{"formula": "Al7N2P4As", "sg": "R3m, #160", "xc": "PBEsol", "minimum optical phonon frequency ω_min at the Γ point (imaginary modes negative) [1/cm]": 48.33}
{"formula": "Sn3Si2Ge", "sg": "Cm", "xc": "MACE-MPA-0 (machine-learned potential)", "atomic volume [Å3/atom]": 28}
{"formula": "LaCuO2", "sg": "P63/mmc, #194", "xc": "HISS", "compression modulus [GPa]": 112, "expt.": "LaCuO2 (delafossite, R-3m): bulk modulus = 154 GPa (powder, 298 K, 3rd-order Birch-Murnaghan fit, high-pressure XRD)"}
{"formula": "Nb2MoRu", "sg": "Fm-3m, #225", "xc": "PBEsol+DMFT", "theoretical electronic band gap [eV]": 0.0}
{"formula": "Cu5Ge", "sg": "R32, #155", "xc": "MACE-MPA-0 (machine-learned potential)", "atomic volume [Å3/atom]": 13}
{"formula": "Pt2CuAl", "sg": "P4/mmm, #123", "xc": "HSEsol", "theoretical electronic band gap [eV]": 0.0}
{"formula": "SrTiF6", "sg": "R-3m, #166", "xc": "PBEsol", "compression modulus [GPa]": 63}
{"formula": "Nb3S3SeTe2", "sg": "Cm, #8", "xc": "PBEsol", "electronic density of states near the Fermi level (within about 0.2 eV) [states/eV per atom]": 0.842}
{"formula": "HfIn2", "sg": "P4/mmm", "xc": "rVV10", "electronic density of states near the Fermi level (within about 0.2 eV) [states/eV per atom]": 0.696, "⟨vF⟩ [10⁵ m/s]": 5.170}
{"formula": "AuBS2", "sg": "P21, #4", "xc": "PET-OMAD-S (machine-learned potential)", "Hill-averaged shear modulus GH [GPa]": 35.79, "Young's modulus (Voigt–Reuss–Hill average) [GPa]": 90.34, "polycrystalline Poisson's ratio ν (Hill average)": 0.262, "vL (polycrystal) [km s⁻¹]": 4.143, "S-wave velocity of the polycrystalline material [km s⁻¹]": 2.352, "Debye temperature (elastic) [K]": 300.2}
{"formula": "MoAl2", "sg": "Cmcm, #63", "xc": "PBEsol", "remark": "without LO-TO splitting", "highest optical phonon frequency at Γ [1/cm]": 424}
{"formula": "TiWC2", "sg": "R3m", "xc": "HSE06", "formation enthalpy [eV per atom]": -0.6}
{"formula": "YRu2Sb2", "sg": "I4/mmm, #139", "xc": "PBEsol+DMFT", "maximum PM-phase persistent d-shell moment [μ_B]": 0.043, "highest instantaneous on-site magnetic moment of the d electrons [μ_B]": 1.424, "quasiparticle mass enhancement": 1.098}
{"formula": "BaC2", "sg": "C2/c, #15", "xc": "LDA", "theoretical electronic band gap [eV]": 1.9}
{"formula": "MgHgS2", "sg": "R-3m, #166", "xc": "PET-OMAD-S (machine-learned potential)", "atomic volume [Å3/atom]": 24}
{"formula": "YScAs", "sg": "P4/nmm, #129", "xc": "r2SCAN", "phonon-limited basal-plane resistivity at 300 K [μΩ·cm]": 32.74, "c-axis electron-phonon resistivity at 300 K [μΩ·cm]": 254.6, "λep": 0.327, "electronic mean free path ℓ at 300 K [nm]": 4.183}